Simulation summary

crystal, system, method, remark, result
clean RuAl(110), "surface Ru atom (bonded to H, 6 Al and 4 Ru; level with the adsorbate-free surface's top heavy atom; one of 2 alike) beside reacted HF (split into F (on Al and Ru) and H (on Ru)), θ = 1.00 nm⁻²", RPBE ΔSCF on r2SCAN+rVV10 geometries, "its lab check passed, but had no case like this; its calibration, in a metal, may not carry over; other products may be lower", Ru 3d5/2 core-level binding energy relative to E_F (calibrated against one experimental peak) 278.66 eV
pristine Ru(0001), "surface Ru atom (bonded to 9 Ru, and to Ta of the adsorbate; level with the adsorbate-free surface's top heavy atom) beside intact adsorbed TaF5, θ = 0.99 nm⁻²", PBEsol ΔSCF on r2SCAN+rVV10 geometries, "its lab check passed, but had no case like this", Ru 3d5/2 core-level binding energy relative to E_F (calibrated against one experimental peak) 279.50 eV; E_B(Ru 3d5/2) − E_B(substrate Ru 3d5/2) -0.49 eV
pristine W(110), "Ru atom (in C8H8O2Ru; bonded to 6 C, and to 2 W of the surface) of reacted tricarbonyl(1,3-cyclohexadiene)ruthenium (split into C8H8O2Ru (on W) and CO (on W)), θ = 0.88 nm⁻²", RPBE ΔSCF on r2SCAN+rVV10 geometries, "its lab check passed, but had no case like this; its calibration, in a metal, may not carry over; other products may be lower; less sure for a transition metal in a compound", Ru 3d5/2 core-level binding energy relative to E_F (calibrated against one experimental peak) 280.11 eV